DFT results

Within hybrid DFT (HSE06), Nb on Hf's site next to Y on Hf's site in monoclinic HfO2 (space group P21/c) (charge -1, spin 1/2, about C1 symmetry, nucleus: O with 3 Hf at 2.10 to 2.28 Å and 1 Nb at 2.22 Å, 2.22 Å from the atom with the most spin) is found to have an isotropic part of the ¹⁷O hyperfine tensor of 0.46 MHz, a uniaxial hyperfine constant b of the oxygen-17 nucleus (A∥ = a + 2b) of -3.28 MHz, an integrated spin magnetization in the atom's Voronoi volume of 0.029 electrons and a spin-up minus spin-down p occupation in the atom's PAW sphere of 0.006 electrons.